defect chalcopyrite cobalt thiogallate | r2SCAN meta-GGA | mean Bader atomic volume of cobalt: 13.0 Å³ | mean Bader atomic volume of gallium: 12.5 Å³ | mean Bader atomic volume of sulfur: 26.7 Å³